First-principles data

Q: What does vdW-DF3-opt2 give for BiB$_4$N$_4$ (space group P2$_1$/c, monoclinic)?
A: The energy of formation is -1.2 eV/atom.

Task: estimate the DFT (r2SCAN) result for Mn$_5$Ge (space group Cmmm, orthorhombic).
Answer: density 6.90 g/cm³, energy above competing phases 23 meV/atom, cohesive energy 3.42 eV/atom and states at Fermi level 0.66 per eV per atom

Q: What does r2SCAN+rVV10 give for GeTaWS7 (space group Pmc21)?
A: The largest atomic moment is 0.32 μB, the magnetisation is 0.00 T, the size of the spin polarisation at Fermi level is 5 % and the lead of parallel spins over the best other order is -28 meV per magnetic atom.

Q: What does DFT (r2SCAN) give for Co3CuBeSi3 (space group R3)?
A: The volume is 10 Å³/atom.

Task: estimate the DFT (r2SCAN) result for NiFeTi$_2$ (space group Fm-3m, cubic).
Answer: bulk modulus 151 GPa

Task: estimate the DFT (r2SCAN) result for Au$_2$Ti (space group Immm, orthorhombic).
Answer: density 14.48 g/cm³, cohesive energy 4.33 eV/atom and states at Fermi level 0.335 per eV per atom

Task: estimate the DFT (r2SCAN) result for PtMnLi (space group P4/mmm, tetragonal).
Answer: net moment 0.0 μB/atom

Task: estimate the DFT (r2SCAN) result for Fe$_6$Mn$_2$Ta (0 1 1) (space group Imm2, orthorhombic).
Answer: surface energy 2.2 J/m2

Task: estimate the DFT (r2SCAN) result for IrB (1 1 4) (space group I4$_1$md, tetragonal).
Answer: surface energy 1.9 J/m2

Task: estimate the DFT (r2SCAN) result for PtSe (0001) (space group R-3m, rhombohedral).
Answer: surface energy 0.1 J/m2

Q: What does r2SCAN+rVV10 give for Th$_9$La$_3$Sb$_{13}$Te$_3$ (space group R3, rhombohedral)?
A: The energy above competing phases is 26 meV/atom.

Q: What does r2SCAN+U give for Y₄MnN₅ (space group #12)?
A: The energy of formation is -1.6 eV/atom.

Q: What does the learned potential PET-MAD, at its own relaxed structure and not DFT's give for Pt3Se2 (space group P21/c)?
A: The volume in a learned potential, at its own relaxed structure is 19.27 Å³ per atom, the formation energy in a learned potential, at its own relaxed structures is -0.098 eV per atom and the energy above rivals in a learned potential, at its own relaxed structures is 238 meV per atom.

Task: estimate the DFT (r2SCAN) result for Ti$_2$CaO$_4$ (space group I4$_1$22, tetragonal).
Answer: bulk modulus 128 GPa

Q: What does hybrid DFT (HSE06) give for Mo$_5$O$_{14}$F$_2$ (space group Cm, monoclinic)?
A: The calculated least direct gap is 3.82 eV.

Q: What does DFT (r2SCAN) give for Bi$_2$Ba$_2$OSe$_4$ (space group P4/mmm, tetragonal)?
A: The density is 6.62 g/cm³, the energy above competing phases is 274 meV/atom and the cohesive energy is 3.64 eV/atom.

Task: estimate the DFT (r2SCAN) result for CrV$_2$B$_6$ (space group P6/mmm, hexagonal).
Answer: volume 8 Å³/atom

Task: estimate the r2SCAN+U+rVV10 result for MoBr$_2$ (space group P2$_1$/c, monoclinic) (remark: not an altermagnet).
Answer: spin polarisation of a current along its best direction 0.00 %, largest altermagnetic splitting 0.00 eV and mean altermagnetic splitting 0.000 eV

Q: What does r2SCAN+rVV10 give for BiAuKRb (space group Ama2, orthorhombic)?
A: The energy of formation is -0.5 eV/atom.

Q: What does DFT (r2SCAN) give for CoMnTi$_2$ (space group Fm-3m, cubic)?
A: The bulk modulus is 186 GPa.

Q: What does DFT (r2SCAN) give for MnTiH (0 0 1) (space group Pmma, orthorhombic)?
A: The work function is 4.3 eV.

Q: What does DFT (r2SCAN) give for Ru$_2$CaO$_5$ (space group C2/c, monoclinic)?
A: The largest atomic moment is 0.53 μB, the magnetisation is 0.00 T and the lead of parallel spins over the best other order is -10 meV per magnetic atom.

Task: estimate the r2SCAN+U result for CuLuO$_3$ (space group P2$_1$2$_1$2$_1$, orthorhombic).
Answer: net moment 0.0 μB/atom

Task: estimate the r2SCAN0 result for CsPO3 (space group Pma2).
Answer: net moment 0.0 μB/atom